Calculated properties

Crystal; Space group; System; Method; Result
In/Ir(100), single adatom at a close-packed step; -; -; r²SCAN+rVV10; energy at the lower step edge relative to the terrace -0.295 eV
Si2N2O; Cmc21, no. 36; cleavage fracture on (110) planes, Si2N2O-type (a > b > c), N termination on both surfaces, cleavage between atomic layers 1.47 Å apart; DFT-r2SCAN; "energy per unit area to pull the two half-crystals rigidly apart by 0.15 Å 0.239 J/m2; energy per unit area to pull the two half-crystals rigidly apart by 0.3 Å 0.777 J/m2; energy per unit area to pull the two half-crystals rigidly apart by 0.45 Å 1.431 J/m2; energy per unit area to pull the two half-crystals rigidly apart by 0.6 Å 2.100 J/m2; energy per unit area to pull the two half-crystals rigidly apart by 0.8 Å 2.924 J/m2; energy per unit area to pull the two half-crystals rigidly apart by 1.05 Å 3.779 J/m2"